Computed values

[r²SCAN+rVV10] metal-ferroelectric-metal stack of (001)-oriented P4mm KNbO3 and Au(001) electrodes at zero bias, 16 cation planes thick, NbO2 bottom and KO top terminations, fcc Au coherently strained to the film, atomically sharp monodomain model, upward polarization (toward the top interface), layer index counted from the interface P points away from (remark: not checked against measurements): out-of-plane polar cation-anion offset in cation plane 13 = 0.19 Å, out-of-plane polar cation-anion offset in cation plane 14 = 0.14 Å, out-of-plane polar cation-anion offset in cation plane 15 = 0.20 Å, out-of-plane polar cation-anion offset in cation plane 16 = 0.03 Å